CO adsorbed on Ru(10-15) precovered with 8.9 O per nm² (1.35 nm² cell) was studied in rev-vdW-DF2 (remark: the search may have missed a lower arrangement of the layer), where its minimum adsorbate–surface C–Ru distance equals 1.91 angstrom and its r(C–O) within the adsorbate equals 1.15 angstrom.